indium zinc oxide (amorphous, 1 In per 2 Zn), O atom (bonded to 2 In and 2 Zn at 2.00 to 2.19 Å), defect-free, quenched sample 3 by r2SCAN with semicore states (remark: such values missed their lab check; a learned potential made the glass) → oxygen-17 quadrupolar coupling C_Q 2.72 MHz
indium gallium oxide (amorphous, 2 In per 1 Ga), O atom (bonded to 3 In and 1 Ga; 2.44 Å from the defect) at an O vacancy holding two H (charge 0; as two H on metals; the missing O was bonded to 1 In and 2 Ga; nearest metals Ga at 2.0 Å, Ga at 2.1 Å, In at 2.4 Å, In at 2.9 Å and Ga at 3.6 Å) by LAK on r2SCAN geometries (remark: such values missed their lab check; a learned potential made the glass; the sign means little, as η is near 1) → oxygen-17 quadrupolar coupling C_Q 3.16 MHz
amorphous In-Zn oxide (In:Zn = 5:1), O atom (bonded to 4 In at 2.16 to 2.45 Å), defect-free, quenched sample 3 by r2SCAN with semicore states (remark: such values missed their lab check; a learned potential made the glass) → oxygen-17 quadrupolar coupling C_Q 3.35 MHz
a-InGaZnO (In:Ga:Zn = 1:4:1), O atom (bonded to 3 Ga; 2.80 Å from the defect) at an O vacancy holding one H (charge +1; as H on metal; the missing O was bonded to 3 Ga; nearest metals Ga at 1.8 Å, Ga at 2.0 Å, Ga at 2.5 Å, Ga at 3.4 Å and In at 3.6 Å) by r2SCAN meta-GGA (remark: such values missed their lab check; a learned potential made the glass) → oxygen-17 quadrupolar coupling C_Q 5.13 MHz, electric field gradient asymmetry parameter 0.31
amorphous Ga-Zn oxide (Ga:Zn = 2:1), O atom (bonded to 2 Ga and 1 Zn; 2.80 Å from the defect) at interstitial H (charge -1; as H on metal; nearest metals Ga at 1.6 Å, Ga at 2.5 Å, Ga at 2.9 Å, Ga at 3.0 Å and Ga at 3.2 Å) by HSE06 on r2SCAN geometries (remark: such values missed their lab check; a learned potential made the glass; usually not the lowest form at this charge) → oxygen-17 quadrupolar coupling C_Q 6.14 MHz
indium zinc oxide (amorphous, 2 In per 1 Zn), O atom (bonded to 4 In; 3.21 Å from the defect) at an O vacancy with one H 3.8 Å away (charge -1; as H on metal; the missing O was bonded to 3 In and 1 Zn; the metals nearest to the vacant site are Zn at 1.8 Å, In at 1.8 Å, In at 2.2 Å, Zn at 2.9 Å and In at 3.2 Å) by HSE06 on r2SCAN geometries (remark: such values missed their lab check; a learned potential made the glass; it may ionize in a larger cell; metals trap two of the electrons, and in HSE06 such forms are almost never as stable as charge +1) → oxygen-17 quadrupolar coupling C_Q -2.29 MHz
a-InGaZnO (In:Ga:Zn = 2:1:2), O atom (bonded to 2 In and 2 Zn; to 1 In and 2 Zn without the defect; 2.72 Å from the defect) at interstitial H (charge -1; as H on metal; nearest metals Zn at 1.7 Å, Zn at 1.7 Å, In at 3.2 Å, In at 3.2 Å and Zn at 3.5 Å) by r2SCAN meta-GGA (remark: such values missed their lab check; a learned potential made the glass; usually not the lowest form at this charge) → oxygen-17 quadrupolar coupling C_Q -1.98 MHz, electric field gradient asymmetry parameter 0.87
a-InGaZnO (In:Ga:Zn = 1:3:6), O atom (bonded to 1 Ga and 2 Zn; to 1 Ga and 3 Zn without the defect; 2.89 Å from the defect) at an O vacancy (charge +2; the missing O was bonded to 1 Ga and 3 Zn; nearest metals Zn at 2.2 Å, Ga at 2.3 Å, Zn at 2.5 Å, Zn at 2.6 Å and Ga at 3.1 Å) by HSE06 on r2SCAN geometries (remark: such values missed their lab check; a learned potential made the glass; includes a lasting rearrangement of the glass) → oxygen-17 quadrupolar coupling C_Q 4.05 MHz
a-InGaZnO (In:Ga:Zn = 3:1:1), O atom (bonded to 2 In and 2 Zn at 1.96 to 2.21 Å), defect-free, quenched sample 5 by r2SCAN with semicore states (remark: such values missed their lab check; a learned potential made the glass) → oxygen-17 quadrupolar coupling C_Q 1.82 MHz
amorphous Ga-Zn oxide (Ga:Zn = 5:1), O atom (bonded to 2 Ga and 1 Zn at 1.84 to 1.92 Å), defect-free, quenched sample 4 by LAK on r2SCAN geometries (remark: such values missed their lab check; a learned potential made the glass) → oxygen-17 quadrupolar coupling C_Q 5.40 MHz
amorphous Ga-Zn oxide (Ga:Zn = 1:2), O atom (bonded to 1 Ga and 2 Zn; 3.17 Å from the defect) at an O vacancy with one H 3.9 Å away (charge -1; as H on metal; the missing O was bonded to 4 Zn; the metals nearest to the vacant site are Zn at 1.6 Å, Zn at 1.8 Å, Zn at 1.9 Å, Zn at 2.1 Å and Zn at 2.9 Å) by LAK on r2SCAN geometries (remark: such values missed their lab check; a learned potential made the glass; it may ionize in a larger cell; metals trap two of the electrons, and in HSE06 such forms are almost never as stable as charge +1) → oxygen-17 quadrupolar coupling C_Q 2.93 MHz
gallium zinc oxide (amorphous, 1 Ga per 1 Zn), O atom (bonded to 2 Ga and 1 Zn at 1.83 to 1.93 Å), defect-free, quenched sample 6 by r2SCAN with semicore states (remark: such values missed their lab check; a learned potential made the glass) → oxygen-17 quadrupolar coupling C_Q 4.25 MHz